First-principles data

formula & space group & system & theory & ²⁷Al quadrupolar coupling constant [MHz] & integrated spin magnetization in the atom's Voronoi volume [electrons] \\
\hline
wurtzite aluminum nitride & P6$_3$mc & Hf$_{Al}$-Mg$_{Al}$ complex, charge +1, spin 1/2, about Cs symmetry, nucleus: Al with 4 N at 1.87 to 1.91 Å, 1.91 Å from the atom with the most spin, mean of 2 alike & PBEsol on HSE06 geometries & 4.69 & 0.000 \\
θ-alumina & C2/m & Hf$_{Al}$-N$_{O}$ complex, charge -1, spin 1/2, on the Al site with 6 O at a mean 1.93 Å and the O site with 4 Al at a mean 1.93 Å, about Cs symmetry, nucleus: Al with 6 O at 1.80 to 1.97 Å, 3.06 Å from the atom with the most spin, mean of 2 alike & PBEsol on HSE06 geometries & -4.48 & 0.011 \\